DFT results

1. YbB12 in Fm-3m: DFT (r2SCAN) calculated density 4.84 g cm⁻³, formation energy with respect to competing phases 33 meV per atom, cohesive energy 6.10 eV atom⁻¹, DOS at the Fermi level 0.26 per eV per atom; vs experimental value: density = 4.825 g/cm³ (X-ray density)
2. tetragonal thallium bismuth oxide TlBi2O6 in No. 136: DFT (r2SCAN) E_form -0.9 eV atom⁻¹